crystal	symmetry	system	experiment	method	remark	electron affinity χ [eV]
corundum-type gallia	-	(0001) surface plane, t_film = 4.5 Å	Ga2O3 (β): electron affinity 4 eV (bulk)	rSCAN	-	3.54
PtSiS	Pca21	(100) surface, 11.5 Å film	-	DFT-PBEsol	doubtful: the k-points may have missed a band edge, or a crossing of bands	4.83
WMoS3Se	-	nanosheet	-	MS1	doubtful	3.90
disodium peroxide	Cmce	(110) surface plane, t_film = 8.6 Å	-	DFT-r2SCAN	-	0.92
CuVO3	Cm	(010) surface plane, t_film = 11.0 Å	-	DFT-PBEsol	-	4.62
KHgTlTe	F-43m	(110) surface plane, t_film = 11.3 Å	-	TASK	doubtful: the cells may differ in a second way, such as a distortion that only some of them made, so their differences needn't come from the stated change	1.47
LaInOSe2	P4/nmm	(100) surface, 8.2 Å film	-	DFT-r2SCAN	-	3.06
YMoN3	Ama2	(100) surface plane, t_film = 3.7 Å	-	r2SCAN+SOC	-	2.81